r2SCAN run on Ti₂CO, (110) slab, thickness ~8 Å, Mn replacing the outermost Ti atoms (remark: doubtful) finished: work function = 3.87 eV
PBEsol run on CoCuSnBi in P3m1, (11-20) surface plane, 8.1 Å thick layer finished: surface energy = 1.12 J/m²
PBEsol run on Ta₆RhPt₅ in Immm, (001) surface plane, 5.9 Å thick layer finished: calculated band gap = 0.00 eV
WC run on Y2Ni6B in Fm-3m, (111) surface, 17.8 Å film (remark: doubtful: it includes the strain energy of another functional's geometry) finished: surface energy = 1.45 J/m²
rev-vdW-DF2 run on Sc3InS6 in R3 (remark: doubtful: it includes the strain energy of another functional's geometry) finished: energy of formation = -1.69 eV per atom
SOGGA run on Cr₂O₃ in Immm, (010) surface plane, 3.9 Å thick layer (remark: not the ground state) finished: surface energy = 1.04 J/m²
HSE06 run on Zr₃Au₃Cu₂ in P-62m, hafnium substitutional on zirconium, substitution level 1/9 finished: density of states within about 0.4 eV of the Fermi level = 0.684 states/eV per atom
PBEsol run on Mg₂AuZn₃ in R-3m finished: density of states within about 0.4 eV of the Fermi level = 0.244 states/eV per atom
MS1 run on Y2Sc2CSb2 in I4/mmm finished: density of states within about 0.2 eV of the Fermi level = 0.868 states/eV per atom
r2SCAN run on CaCo₂Sn₂ in I4/mmm, (101) surface plane, 7.8 Å thick layer finished: density of states within about 0.2 eV of the Fermi level = 0.633 states/eV per atom
PBEsol run on Nb₃V₂Tl in Cmmm finished: density of states within about 0.4 eV of the Fermi level = 0.975 states/eV per atom, highest zone-centre vibration of the computed cell = 263.3 cm⁻¹, energy of mixing from V5Tl and Nb5Tl in the Cmmm structure = 80.67 meV/atom
HSE06 run on ZnAl₃, (110) slab, approximately 8 Å thick, {100} in cubic notation finished: calculated band gap = 0.00 eV
HISS run on RuCoNi in C2/m, (100) surface, 20.9 Å film finished: calculated band gap = 0.00 eV
PET-OMat-S (machine-learned potential) run on TiMn4Al in F-43m finished: volume = 12.4 Å³ per atom
r2SCAN run on Y₂Ni₄GeSb₃ in P-4m2, arsenic substitutional on antimony (4-fold site), substitution level 1/12 finished: lattice constant a = 4.270 Å, lattice constant c = 9.894 Å, mean distance from the doped site to its 4 nearest neighbours = 2.329 Å, change in volume per atom = -1.109 %
r2SCAN+SOC run on Ir₂AuZn₃ in P4/mmm, indium substitutional on zinc (next to 4 Au, 4 Ir and 6 Zn), substitution level 1/12 finished: density of states within about 0.4 eV of the Fermi level = 0.299 states/eV per atom
r2SCAN run on BaInBi4 in F-43m, Sb substituting for Bi, 25% Sb (remark: doubtful: the cells may differ in a second way, such as a distortion that only some of them made, so their differences needn't come from the stated change) finished: reflectance at 589 nm = 60.34 %, refractive index at 589 nm = 2.514, extinction coefficient at 589 nm = 3.606, refractive index at 193 nm = 0.652, extinction coefficient at 193 nm = 1.818
HSE12s run on La₂RhSn₄ in Amm2, (110) surface plane, 8.1 Å thick layer finished: calculated band gap = 0.00 eV
HSE06 run on CuTiGe in I4/mmm, (001) surface plane, 13.0 Å thick layer finished: calculated band gap = 0.00 eV
BLYP run on Ruddlesden-Popper Ba₂ZrO₄, lutetium substitutional on barium, substitution level 1/10 finished: calculated widest gap near the Fermi level = 3.273 eV, calculated gap between filled and empty levels = 0.000 eV
r2SCAN run on Cu₇P in Fm-3m, neutral phosphorus-on-copper antisite defect (next to 10 Cu and 2 P), 32-atom supercell finished: density of states within about 0.4 eV of the Fermi level = 0.298 states/eV per atom
r2SCAN run on LaRh₂CoGa₄ in R-3m finished: calculated band gap = 0.00 eV
r2SCAN+rVV10 run on Na2AgPbCl6 in R3, neutral Cl vacancy (site 1 of 2), 30-atom cell finished: density of states within about 0.4 eV of the Fermi level = 0.232 states/eV per atom
r2SCAN+D3(BJ)-ATM run on pyrite IrO₂, phosphorus substitutional on oxygen, substitution level 1/16 finished: substitution energy = 1.83 eV
r2SCAN run on CaLa2CBi in P4/mmm, B substituting for C, 16.7% B finished: lattice constant a = 5.243 Å, lattice constant c = 5.082 Å, mean distance from the doped site to its 6 nearest neighbours = 2.642 Å, change in volume per atom = 1.167 %
rev-vdW-DF2 run on Sc₂Se₃ in P-3m1 finished: mean electron mass = 0.57 electron masses
PBEsol+DMFT run on MnB4O7 in Cmcm, Sn substituting for B (site 1 of 2), 1 in 16 finished: largest lasting moment of a d shell in the paramagnet = 4.887 μB, largest instantaneous moment of a d shell = 4.898 μB
LDA run on B1 ZrN, (001) surface plane, 6.8 Å thick layer finished: calculated band gap = 0.00 eV [experiment: bulk ZrN (NaCl type, Fm-3m): band gap 0 eV (a metal, no gap)]
r2SCAN run on Cd4Zn2STe5 in Cm, P substituting for Te (site 1 of 5), 1 in 15 finished: substitution energy = 1.53 eV
PBEsol run on HfSnS₂ in R-3m finished: bulk modulus = 59 GPa
r2SCAN+rVV10 run on SnClBr in Pnma, neutral Br-on-Cl antisite, 24-atom cell finished: calculated widest gap near the Fermi level = 2.826 eV, calculated gap between filled and empty levels = 2.826 eV
HSEsol run on V₂Se₃ in P-1, (001) surface plane, 7.8 Å thick layer (remark: not the ground state) finished: calculated band gap = 0.81 eV